{"compound": "Pd₅SnTe₂", "space_group": "I4/mmm, #139", "system": "2D slab, 1 monolayer", "method": "rVV10", "DOS near E_F (about ±0.2 eV) [states/eV per atom]": 0.464}
{"compound": "Sc5Co4Pd", "space_group": "P4/mmm", "method": "DFT-PBEsol", "formation energy [eV atom⁻¹]": -0.5}